Within r²SCAN, ZrTaRu2 in Fm-3m, cubic is found to have an unscreened Drude plasma frequency ħω_p of 5.26 eV, a lowest plasmon energy of 15.01 eV, an opaque-surface solar absorptance α_sol of 44 %, a light transmittance τ_v of a 10 nm layer of 19 % and a mean ε2 over 800–2500 nm (interband only, no Drude term) of 26.